With r2SCAN, we obtain for tetragonal Sc₂MnRh₅B₂ (space group P4/mbm, tetragonal) a shortest Rh–B bond length of 2.17 angstrom, a shortest Mn–Rh bond length of 2.63 angstrom and a shortest Sc–B bond length of 2.63 angstrom.
Calculations on monoclinic LaScGe₂O₇ (space group C2, monoclinic) with r2SCAN yield a hole effective mass at 4° from [101̄] of 1.5 m0, a hole effective mass at 26° from [101] of 3.1 m0 and a hole effective mass along the b axis of 3.8 m0.
Calculations on C13H14ClN3O3 (space group P-1) with r²SCAN+rVV10 yield an electron effective mass at 25° from [11̄1̄] of 13 m0 and an electron effective mass at 5° from [011̄] of 38 m0.
Calculations on tetragonal CaPd₂Zn₂ (space group I4/mmm, tetragonal) with r2SCAN yield a shortest Pd–Zn bond length of 2.53 angstrom and a shortest Ca–Pd bond length of 3.17 angstrom.
Calculations on tetragonal Ca₂Pd₄Sn₃Bi (space group P4̄m2, tetragonal) with r2SCAN yield an E_f of -0.64 eV atom⁻¹.
With HSE06, we obtain for monoclinic Sn(NH₃)₂F₄ (space group P2₁/c, monoclinic) a calculated VBM–CBM gap of 7.12 eV.
With r2SCAN, we obtain for monoclinic Eu₂(CN₂)Cl₂ (space group C2/m, monoclinic) a nitrogen electric field gradient (V_zz) of 1.34 ×10²¹ V/m², an electric field gradient asymmetry η at the nitrogen nucleus of 0.02, a magnitude of C_Q(N) of 0.664 MHz, a N NQR frequency ν_NQR (highest line) of 0.502 MHz, a chlorine electric field gradient (V_zz) of 1.02 ×10²¹ V/m² and an electric field gradient asymmetry η at the chlorine nucleus of 0.16.
Calculations on monoclinic MgPd₅As₂ (space group C2/m, monoclinic) with r2SCAN yield a magnesium electric field gradient (V_zz) of 2.58 ×10²¹ V/m², an electric field gradient asymmetry η at the magnesium nucleus of 0.53, a magnitude of C_Q(Mg) of 12.4 MHz, a Mg NQR frequency ν_NQR (highest line) of 3.54 MHz, an arsenic electric field gradient (V_zz) of -2.17 ×10²¹ V/m² and an electric field gradient asymmetry η at the arsenic nucleus of 0.41.
With r2SCAN, we obtain for orthorhombic La₃Mg₄Si₄ (space group Immm, orthorhombic) a volume per atom of 23.6 A^3/atom.
Calculations on tetragonal ThPSe (space group P4/nmm, tetragonal) with r2SCAN yield a per-atom electron population of the occupied Th(6d) states of 2.5, a per-atom electron population of the occupied Th(5f) states of 0.6, an E_F-referenced center of mass of the occupied Th 5f partial DOS of -2.65 eV, a per-atom electron population of the occupied P(3p) states of 3.4, an E_F-referenced center of mass of the occupied P 3p partial DOS of -3.22 eV and a per-atom electron population of the occupied Se(4p) states of 4.5.
With r2SCAN, we obtain for NaLiTlF5 (space group C2/c) a shortest Li–F bond length of 1.85 angstrom, a shortest Tl–F bond length of 2.15 angstrom and a shortest Na–F bond length of 2.30 angstrom.
Calculations on cubic MgTi₄O₈ (space group F4̄3m, cubic) with r²SCAN+U yield a volume per atom of 11.7 A^3/atom.